Calculated properties

[RPBE on r2SCAN geometries] orthorhombic Mo2C (dimolybdenum carbide) [Pbcn, no. 60], interstitial Mn (Mn_i) (remark: not checked against measurements): solution energy of Mn relative to bulk Mn = 3.82 eV
[RPBE//rev-vdW-DF2] reaction Ru(PhEt)(chd)* → Ru(chd)* + PhEt* on Ru(10-11), PhEt: ethylbenzene, chd: 1,3-cyclohexadiene (remark: an adsorbed state has a lower form, perhaps behind a barrier; the path may rise further; only an estimate, as no saddle converged): activation barrier relative to the adsorbed reactant = 1.13 eV
[r2SCAN ΔSCF] amorphous oxide with a metal composition of In:Ga:Zn = 1:1:4, In atom (with a share of the trapped electrons; neighbours O at 2.07, 2.18, 2.41, 2.46 and 2.55 Å; nearest metal In at 2.94 Å; 3.82 Å from the defect) at interstitial H (charge -1; as a hydroxyl; nearest metals Zn at 2.5 Å, Zn at 2.5 Å, Zn at 2.5 Å, Zn at 2.8 Å and Ga at 3.2 Å) (remark: not checked against measurements; a learned potential made the glass; it may ionize in a larger cell; metals trap two of the electrons, and in HSE06 such forms are almost never as stable as charge +1; without the cell's charged background, about 0.2 eV higher per unit of positive charge): In 3d core-level binding energy shift relative to the In average in the defect-free film = -0.66 eV
[ωB97M-V//ωB97X-D3(BJ)] gas-phase reaction between SiCl(CH3)3 and OH yielding SiCl(CH2)(CH3)2 and H2O by abstraction: quantum tunnelling correction factor at 100 °C from the Eckart model for the highest transition state = 1.5, quantum tunnelling correction factor at 200 °C from the Eckart model for the highest transition state = 1.3, quantum tunnelling correction factor at 300 °C from the Eckart model for the highest transition state = 1.2, quantum tunnelling correction factor at 400 °C from the Eckart model for the highest transition state = 1.2
[HSE06 ΔSCF on r2SCAN+rVV10 geometries] amorphous Al2O3 surface with OH at an areal density of 7.2 nm⁻², C atom (in C12H31MoN4; bonded to 3 H and N; C-N 1.47 Å) of reacted Mo(NtBu)2(NMe2)2 (turned into C12H31MoN4 (with H from the slab, on O)), 0.45 nm⁻² coverage (remark: its lab check passed, but had no case like this; one small patch, and a learned potential made the glass; the surface is metastable, as it has a lower form; other products may be lower): C 1s binding energy (referenced to the vacuum level of the adsorbate-free surface, calibrated to one measured line) = 291.61 eV
[TASK] an N dangling bond (backed by two Si and one Ga) with added F near the interface of Si3N4 on the polar faces of GaN, 1.1 Å into the amorphous Si3N4 from interface 1, the Ga face, (0001), of GaN against Si3N4 (remark: one site in one model; one charge is only metastable; the glass itself may hold the carrier; a lower structure may be missing; a nearby site is lower; a lower state of another sort isn't counted; the defect moves or rebonds away from this site; the carrier is trapped on other atoms nearby; the same calculation in HSE06 missed its lab check): thermodynamic charge-state transition energy (+1/0) from the valence band top of GaN = -0.26 eV
[rev-vdW-DF2] reaction Al(CH3CH(CH2)CH3)2(Cp)* → Al(CH3CH(CH2)CH3)(Cp)* + CH3CH(CH2)CH3* on Al/Cu-terminated η2-CuAl(001) (axes b < c < a): breaking Al-C bond distance at the TS = 2.70 Å, transition-state imaginary-mode wavenumber with immobile slab atoms, sign dropped = 88 cm-1, total net Bader charge of the adsorbed species in the TS geometry = -0.44 e, zero-point energy correction to the forward activation energy = 0.05 eV
[DFT (PBEsol)] Al3Zr [I4/mmm], interstitial C next to a vacancy of Al, vacancy on the 4c Al site, D023 structure (remark: not checked against measurements): defect formation energy relative to the lowest-energy C site at the Al-rich limit where a native defect becomes spontaneous = 1.72 eV, defect formation energy relative to the lowest-energy C site at the Zr-rich limit where a native defect becomes spontaneous = 0.85 eV, E_f − E_f,min for C sites at mid-range chemical potentials = 1.29 eV
[ωB97M-V/SMD//B3LYP-D4] the aqueous cleavage of the Ge-Ge bond of Ge(GeH3)3-GeH3 (a cluster model of germanium) by HF with H3O⁺, 3 further explicit waters, etchant at 1 mol/L, its parts already together, an alternative to the lowest path found, direct path with no adduct (remark: this method missed its lab check; ωB97M-V's barriers for Ge and SiGe are far above those from measured etch rates): activation free energy at 25 °C (largest rise from the reactants or any earlier minimum) = 180.0 kJ mol⁻¹
[r2SCAN+rVV10] Ga2O3 in non-crystalline form, one N2 molecule, at rest in the lowest-energy site of one cell, centered 2.19 Å from the nearest atom of the pristine glass, shortest contact N–O 2.51 Å (remark: a learned potential made the glass; bonds of the glass change): highest harmonic normal-mode frequency of the gas species with the glass network fixed = 2480 cm-1, 2nd highest harmonic normal-mode frequency of the gas species with the glass network fixed = 270 cm-1, 3rd highest guest harmonic frequency in the frozen-host approximation = 230 cm-1, 4th highest guest harmonic frequency in the frozen-host approximation = 210 cm-1, 5th highest guest harmonic frequency in the frozen-host approximation = 170 cm-1, 6th highest guest harmonic frequency in the frozen-host approximation = 140 cm-1
[HSE06 ΔSCF on r2SCAN+rVV10 geometries] amorphous HfO2 surface with OH at an areal density of 6.7 nm⁻², surface O atom (bonded to H and Hf, and to Ti of the adsorbate; accepting an H bond from O; 1.7 Å below the adsorbate-free surface's top heavy atom) beside the adsorbed product of the step O-H* + Ti(OiPr)4 → O-Ti(OiPr)3* + iPrOH, 0.84 nm⁻² coverage (remark: its lab check passed, but had no case like this; one small patch, and a learned potential made the glass; the product may have lower forms): O 1s binding energy (referenced to the vacuum level of the adsorbate-free surface, calibrated to one measured line) = 536.32 eV, O 1s CLS relative to the substrate component = 1.97 eV
[PBEsol ΔSCF on HSE06 geometries] orthorhombic Hf0.5Zr0.5O2(100)/amorphous SiO2 stack, Zr atom (bonded to 6 O at 1.99 to 2.47 Å; 2.3 Å from the defect's centre; 1.5 Å into the orthorhombic Hf0.5Zr0.5O2 from the interface) at an O vacancy (charge +2; 0.4 Å into the orthorhombic Hf0.5Zr0.5O2 from the interface) in a stack (remark: atoms' shifts narrowly missed their lab check; one small model of the interface; the alloy is an ordered stand-in): change in the same atom's Zr 3d binding energy on introducing the defect = 0.52 eV, initial-state Zr 3d binding energy shift relative to the same atom in the defect-free structure = 0.56 eV, final-state relaxation contribution to the Zr 3d BE shift vs. the same atom with no defect = -0.04 eV
[r2SCAN with HSE06 band edges] monoclinic Al7BN8 [Cm, no. 8], interstitial As (As_i), ordered alloy (remark: a lower state may be missing; an unsure finite-size correction): ZPL of the conduction-band-to-defect transition (initial charge state +3) = 2.99 eV, lattice reorganization energy λ (e⁻ capture, initial q = +3) = 1.74 eV, mean energy of the phonons coupled to electron capture by a center of charge +3 = 61 meV, lower bound to the Huang-Rhys S factor for electron capture at a centre in charge state +3 = 28.7, classical energy barrier to non-radiative electron capture by the defect in charge state +3 = 0.22 eV, photoluminescence linewidth at room temperature for recombination of a conduction-band electron with the defect in charge state +3 = 0.84 eV
[transition-state theory on rev-vdW-DF2//r2SCAN+rVV10] bare monoclinic ZrO2(001), etch step CHF3(g) → CF2 (near the surface, with no covalent bond to it) + F (on 2 Zr) + H (on 1 O) (CHF3 breaking its C-F bond), 1.07 nm² cell (remark: not checked against measurements; other bonds change too; the surface is metastable, as it has a lower form): log10 of the rate per vacant site in s⁻¹ for barrier crossing from the gas phase, 1 Torr and 25 °C = -1.2, log10 of the rate per vacant site in s⁻¹ for barrier crossing from the gas phase, 1 Torr and 250 °C = 0.1, log10 of the rate per vacant site in s⁻¹ for barrier crossing from the gas phase, 1 Torr and 600 °C = 1.0, log10 k_ads→TS (s⁻¹) at 25 °C, adsorbed state as reactant = 3.0, log10 k_ads→TS (s⁻¹) at 250 °C, adsorbed state as reactant = 7.1, log10 k_ads→TS (s⁻¹) at 600 °C, adsorbed state as reactant = 9.3
[harmonic transition-state theory on optB88-vdW//rev-vdW-DF2] reaction tmm* → CH2C(CH)CH2* + H* on Al/Ru-terminated RuAl(110), tmm: trimethylenemethane (remark: the same calculation in rev-vdW-DF2 missed its lab check on barriers): log10 of the forward rate coefficient in s⁻¹ at 200 °C = 8.0, log10 of the forward rate coefficient in s⁻¹ at 300 °C = 8.9, log10 of the forward rate coefficient in s⁻¹ at 400 °C = 9.5, log10 of the site-normalized backward rate constant in s⁻¹ at unit coverages, 300 °C = 8.4
[HSE06 hybrid DFT] MgO [Fm-3m], Ga on Mg's site next to Li on Mg's site, charge +1, spin 1/2, about Cs symmetry, nucleus: O with 5 Mg at 2.06 to 2.10 Å and 1 Li at 2.10 Å, 2.98 Å from the atom with the most spin, mean of 2 alike (remark: HSE06, which gave the structure, may spread the hole too far): p-projected spin magnetization within the atom's PAW sphere = 0.048 electrons
[HSE06 on r2SCAN+rVV10 geometries] 2H-phase WS2 (P63/mmc) with 2.08% Se-for-S substitution (dopant concentration 7.7×10²⁰ cm⁻³), layered bulk, neutral dopants in a periodic supercell, undoped r2SCAN+rVV10 lattice parameters, without SOC (remark: not checked against measurements): free-carrier-to-dopant ratio n_free/N_dop (carriers in host bands) = 0.00, computed undoped host band gap = 1.576 eV, computed E_g between filled and empty bands (doped supercell, sampled k-points) = 1.559 eV
[r2SCAN ΔSCF] am-InGaZnO4, O atom (of those within 4 Å) whose 1s level changes most at interstitial H (charge -1) (remark: not checked against measurements; a learned potential made the glass; without the cell's charged background, about 0.2 eV higher per unit of positive charge; some sites aren't minima in HSE06; some sites include a lasting rearrangement of the glass; most sites probably have a lower form): ΔE_B(O 1s) relative to the O average in the defect-free film (mean of 66 sites) = -0.31 eV, O 1s BE shift vs. the defect-free film's O mean (lowest of 66 sites) = -1.22 eV, maximum ΔE_B(O 1s) over 66 sites, referenced to the mean for O in the defect-free film = 0.81 eV, chemical shift of the O 1s binding energy with respect to its average in the defect-free film, averaged over the 4 O atoms bound to 2 Ga and 1 Zn = -0.33 eV
[RPBE//rev-vdW-DF2] BHOC(CF3)(CHC(CF3)(O)) on Ir(100) (remark: the same calculation in rev-vdW-DF2 missed its lab check): E_f vs. BH3(g), H2O(g), CH4(g), HF(g) and H2(g) = 9.46 eV
[r2SCAN meta-GGA] amorphous In-Zn oxide (In:Zn = 1:1), O atom (bonded to 2 In and 2 Zn; 3.86 Å from the defect) at interstitial H (charge +1; as a hydroxyl; nearest metals In at 2.6 Å, In at 2.7 Å, In at 2.7 Å, In at 2.8 Å and In at 2.9 Å) (remark: such values missed their lab check; a learned potential made the glass): ¹⁷O quadrupole coupling C_Q (eQV_zz/h) = -1.43 MHz, EFG asymmetry parameter η = 0.71
[binary-encounter-Bethe (BEB) theory on G0W0 levels//ωB97X-D3(BJ)] gaseous Pd(OAc)2, name: bis(acetato)palladium (remark: not checked against measurements): k_iz (Maxwellian, T_e = 2 eV) = 3.8e-16 m³/s, k_iz (Maxwellian, T_e = 3 eV) = 3.4e-15 m³/s, k_iz (Maxwellian, T_e = 5 eV) = 2.4e-14 m³/s, k_iz (Maxwellian, T_e = 10 eV) = 1.3e-13 m³/s
[r2SCAN+rVV10 on rescaled rev-vdW-DF2 geometries] H diffusion toward the bulk at the Mo(111) surface, 15.5 hydrogen adatoms per square nanometer (8 per cell), all left on the surface but the most weakly bound, which moves from its best surface site to its best buried site no deeper than 2.15 Å (remark: not checked against measurements; a lower route may have been missed): overall barrier height excluding zero-point energy = 0.93 eV
[ωB97M-V/SMD//B3LYP-D4 with no outer waters] [CeF2(H2O)7]²⁺ dissolved in water, tricapped trigonal prismatic, singlet: HOMO eigenvalue = -12.269 eV, ε_LUMO (orbital may be diffuse) = -2.339 eV, solvation free energy (continuum model) = -1040.8 kJ mol⁻¹, electric dipole moment μ (centre-of-mass origin) = 21.18 D
[RPBE on r2SCAN geometries] trigonal Ta2C (tantalum hemicarbide) [P-3m1, no. 164], La dopant on a Ta site (La_Ta), chemical potentials bounded by the elemental phases or spontaneous vacancy formation, competing compounds not considered (remark: not checked against measurements): solution energy of La under Ta-rich conditions, relative to bulk La = 4.54 eV, solution energy of La under C-rich conditions, relative to bulk La = 3.55 eV